Li and Ta co-doped wurtzite AlN (8.33% and 8.33% of cation sites, respectively) (unstressed, disorder represented by a single Al₄₀Li₄Ta₄N₄₈ quasirandom cell) was studied in HSE06, where its longitudinal acoustic velocity along c (open circuit) equals 8.31 km s⁻¹. Within r2SCAN+rVV10, Gd-substituted wurtzite AlN (16.7% cation-site substitution) ((0001)-oriented film at -2% biaxial strain, single Al₄₀Gd₈N₄₈ special quasirandom structure) (remark: not checked against measurements) is found to have a longitudinal acoustic velocity along c (open circuit) of 8.71 km s⁻¹. Mg and Zr co-doped wurtzite AlN (25% and 25% of cation sites, respectively) (unstressed, disorder represented by a single Al₂₄Mg₁₂Zr₁₂N₄₈ quasirandom cell) was studied in HSE06, where its longitudinal acoustic velocity along c (open circuit) equals 7.76 km s⁻¹. Mg and Si co-doped wurtzite AlN (16.7% and 16.7% of cation sites, respectively) (unstressed, disorder represented by a single Al₃₂Mg₈Si₈N₄₈ quasirandom cell) was studied in LDA, where its longitudinal acoustic velocity along c (open circuit) equals 10.55 km s⁻¹. Within PBEsol, wurtzite Al0.67Sc0.33N with Mg on 2.08% of the cation sites and O on 2.08% of the anion sites (stress-free, one quasi-random Al31Sc16MgN47O cell) is found to have a longitudinal acoustic velocity along c (open circuit) of 8.40 km s⁻¹. Mg and Si co-doped wurtzite AlN (4.17% and 4.17% of cation sites, respectively) (unstressed, disorder represented by a single Al₄₄Mg₂Si₂N₄₈ quasirandom cell) was studied in r2SCAN+rVV10, where its longitudinal acoustic velocity along c (open circuit) equals 11.13 km s⁻¹. Hf-doped wurtzite AlN with Hf on 12.5% of cation sites and charge-compensating vacancies on 4.17% of cation sites (unstressed, disorder represented by a single Al₄₀Hf₆N₄₈ quasirandom cell) was studied in HSE06, where its longitudinal acoustic velocity along c (open circuit) equals 8.30 km s⁻¹. Within r2SCAN, wurtzite GaN with Y on 8.33% of the cation sites ((0001) film at -1% biaxial strain, one quasi-random Ga44Y4N48 cell) (remark: not checked against measurements) is found to have a longitudinal acoustic velocity along c (open circuit) of 7.65 km s⁻¹. Mg and Zr co-doped wurtzite AlN (12.5% and 12.5% of cation sites, respectively) (unstressed, disorder represented by a single Al₃₆Mg₆Zr₆N₄₈ quasirandom cell) was studied in LDA, where its longitudinal acoustic velocity along c (open circuit) equals 8.91 km s⁻¹. Hf-doped wurtzite AlN with Hf on 6.25% of cation sites and charge-compensating vacancies on 2.08% of cation sites (unstressed, disorder represented by a single Al₄₄Hf₃N₄₈ quasirandom cell) was studied in PBEsol, where its longitudinal acoustic velocity along c (open circuit) equals 9.27 km s⁻¹. Within r2SCAN, wurtzite Ga0.75Sc0.25N with Lu on 2.08% of the cation sites (stress-free, one quasi-random Ga35Sc12LuN48 cell) (remark: not checked against measurements) is found to have a longitudinal acoustic velocity along c (open circuit) of 7.18 km s⁻¹. Within PBEsol, Sc-substituted wurtzite AlN (27.1% cation-site substitution) ((0001)-oriented film at -1% biaxial strain, single Al₃₅Sc₁₃N₄₈ special quasirandom structure) (remark: not checked against measurements) is found to have a longitudinal acoustic velocity along c (open circuit) of 9.13 km s⁻¹.